{"compound": "WVO4", "space_group": "#187", "system": "phosphorus-for-oxygen substitution (next to 3 W), substituted fraction x = 1/16", "method": "PBE+D3(BJ)", "density of states within about 0.4 eV of the Fermi level [states/eV per atom]": 0.356, "spin polarisation near the Fermi level [%]": -21.12, "net spin moment of the cell [μB]": 2.191, "largest spin moment on one atom [μB]": 0.407}
{"compound": "δ-MoN", "space_group": "P63mc", "system": "neutral N interstitial, 32-atom cell", "method": "PBE", "density of states within about 0.4 eV of the Fermi level [states/eV per atom]": 0.429}
{"compound": "fluorite-type platinum dialuminide", "method": "PBEsol", "density of states within about 0.4 eV of the Fermi level [states/eV per atom]": 0.381}
{"compound": "Ti2NbN3", "space_group": "Pmmm", "system": "C substituting for N (site 3 of 4), 16.7% C", "method": "WC", "density of states within about 0.4 eV of the Fermi level [states/eV per atom]": 0.422}
{"compound": "Ge7C", "space_group": "#215", "method": "BLYP", "density of states within about 0.4 eV of the Fermi level [states/eV per atom]": 0.083}
{"compound": "Si4Ge3C", "space_group": "#215", "method": "PBEsol", "density of states within about 0.4 eV of the Fermi level [states/eV per atom]": 0.108}
{"compound": "B2 RuAl", "space_group": "Pm-3m", "system": "neutral Al-on-Ru antisite, 32-atom cell", "method": "PBEsol", "density of states within about 0.4 eV of the Fermi level [states/eV per atom]": 0.644}
{"compound": "NbWGeSi3", "space_group": "#6", "method": "PBE", "density of states within about 0.4 eV of the Fermi level [states/eV per atom]": 0.267}
{"compound": "As4P", "space_group": "Cm", "system": "neutral As vacancy (site 3 of 8), 30-atom cell", "method": "PBE+D3(BJ)", "density of states within about 0.4 eV of the Fermi level [states/eV per atom]": 0.263}
{"compound": "Ti5NbN6", "space_group": "P-3m1", "system": "C substituting for N (site 2 of 3), 4.17% C", "method": "rev-vdW-DF2", "density of states within about 0.4 eV of the Fermi level [states/eV per atom]": 0.415}
{"compound": "ThRu2B2", "space_group": "Fddd", "system": "neutral B vacancy, 30-atom cell", "method": "r2SCAN", "density of states within about 0.4 eV of the Fermi level [states/eV per atom]": 0.377}
{"compound": "Ba2Ti2S5O", "space_group": "#139", "method": "r2SCAN", "density of states within about 0.4 eV of the Fermi level [states/eV per atom]": 0.204}